Computed values

AlIr [Pm-3m, cubic], V_Ir–Ar complex by r2SCAN (remark: not checked against measurements; the real crystal is probably full of vacancies, unlike this ideal one; the small cell strains the interstitial, raising its energy) -> log10 of the vacancy concentration per host atom required to trap 50% of the Ar at 100 °C -93.9, log10 of the vacancy concentration per host atom required to trap 50% of the Ar at 400 °C -52.0, log10 of the vacancy concentration per host atom required to trap 50% of the Ar at 800 °C -32.5
WC [P-6m2, hexagonal], V_W–Ar complex by r2SCAN (remark: not checked against measurements; the small cell strains the interstitial, raising its energy) -> log10 of the vacancy concentration per host atom required to trap 50% of the Ar at 100 °C -121.9, log10 of the vacancy concentration per host atom required to trap 50% of the Ar at 400 °C -67.6, log10 of the vacancy concentration per host atom required to trap 50% of the Ar at 800 °C -42.4
AlOs [Pm-3m, cubic], V_Os–Ar complex by RPBE on rescaled r2SCAN geometries (remark: not checked against measurements; the small cell strains the interstitial, raising its energy) -> log10 of the vacancy concentration per host atom required to trap 50% of the Ar at 100 °C -84.5, log10 of the vacancy concentration per host atom required to trap 50% of the Ar at 400 °C -46.8, log10 of the vacancy concentration per host atom required to trap 50% of the Ar at 800 °C -29.3